First-principles data

HLE17 run on tetragonal GeS₂ [No. 122], [001] axis strained uniaxially by -3% finished: theoretical lowest direct bandgap = 3.168 eV
r2SCAN0 run on LiZn2ScO4 [I-42m], on the lattice of LiZn2GaO4 finished: theoretical lowest direct bandgap = 5.764 eV